First-principles data

r2SCAN meta-GGA predicts that LuInAl2As4 (space group P4/mmm) has an electronic DOS in a window of about ±0.2 eV centered on the Fermi energy of 0.286 states/eV per atom.